DFT results

With HSE06, we obtain for Br3 Ce1 I1 (space group #12) a calculated smallest direct gap of 1.65 eV, a calculated Eg^SOC of 1.37 eV and a calculated lowest direct bandgap including spin-orbit interaction of 1.37 eV.